Simulation summary

Formula; Space group; System; Method; Remark; Result; lab value
Se5TaV; I4mm, #107; at 0.5 GPa; LDA; -; DOS near E_F (about ±0.2 eV) 0.657 states/eV per atom; -
AsBrHg2; R-3m, #166; -; PBE+D3(BJ); -; "DOS near E_F (about ±0.2 eV) 0.348 states/eV per atom; mean magnitude of the group velocity on the Fermi surface 6.457 10⁵ m/s"; -
Ga3P5Sb2; I-4m2, #119; -; PBE; -; DOS near E_F (about ±0.2 eV) 0.170 states/eV per atom; -
FeNi2Pt; Pmmm, #47; -0.8% biaxial strain in the (001) plane; PBEsol; -; "DOS near E_F (about ±0.2 eV) 1.042 states/eV per atom; mean magnitude of the group velocity on the Fermi surface 2.732 10⁵ m/s; spin polarization P close to the Fermi level -52.92 %; largest atomic spin magnetic moment 2.809 μB; E_strain 1.632 meV/atom; average in-plane normal stress (+ tensile, − compressive) -2.887 GPa"; -
CuMnO2; C2/m; -; PBEsol; "not the ground state; doubtful"; "DOS near E_F (about ±0.2 eV) 0.108 states/eV per atom; spin polarization P close to the Fermi level 38.79 %"; -
ordered Hf0.75Zr0.25N; C2/m, #12; +2% uniaxial strain along [001], other dimensions held; PBEsol; -; "DOS near E_F (about ±0.2 eV) 0.307 states/eV per atom; tension-positive uniaxial stress 9.210 GPa"; -
Au2Mn; I4/mmm, #139; +3% biaxial strain in the (001) plane, other dimensions held; PBE; -; "DOS near E_F (about ±0.2 eV) 0.342 states/eV per atom; mean magnitude of the group velocity on the Fermi surface 7.927 10⁵ m/s; spin polarization P close to the Fermi level -8.59 %; largest atomic spin magnetic moment 4.376 μB"; unstrained Au2Mn (CaC2 type, I4/mmm): ordered moment 3 μB (for Mn)
BCFe; P63mc, #186; -; PBE; -; "DOS near E_F (about ±0.2 eV) 0.427 states/eV per atom; spin polarization P close to the Fermi level -26.48 %; largest atomic spin magnetic moment 2.523 μB"; -
AsBiCdSn; R3m, #160; -; PW91; doubtful; DOS near E_F (about ±0.2 eV) 0.073 states/eV per atom; -
LiAg2Bi; Fm-3m; on the lattice of LiAg2Sb; LDA; doubtful; DOS near E_F (about ±0.2 eV) 0.159 states/eV per atom; -
Au2LiSb2; I4/mmm, #139; -; PBEsol; -; DOS near E_F (about ±0.2 eV) 0.286 states/eV per atom; -
copper (Cu); -; -; WC; -; "DOS near E_F (about ±0.2 eV) 0.302 states/eV per atom; mean magnitude of the group velocity on the Fermi surface 10.77 10⁵ m/s"; -
CoRu7; P4/mmm, #123; -0.8% uniaxial strain along [001]; PBE; -; DOS near E_F (about ±0.2 eV) 1.121 states/eV per atom; -
B2 TiRh; Pm-3m; -; WC; -; "DOS near E_F (about ±0.2 eV) 1.384 states/eV per atom; mean magnitude of the group velocity on the Fermi surface 3.539 10⁵ m/s"; -
ZrTiTe4; -; sheet, -1.5% biaxial strain in its plane; PBEsol; doubtful; DOS near E_F (about ±0.2 eV) 0.384 states/eV per atom; -
layered lithium nickel oxide; R-3m, #166; -; PBEsol; -; "DOS near E_F (about ±0.2 eV) 0.611 states/eV per atom; mean magnitude of the group velocity on the Fermi surface 1.595 10⁵ m/s; spin polarization P close to the Fermi level 99.95 %; largest atomic spin magnetic moment 0.766 μB"; -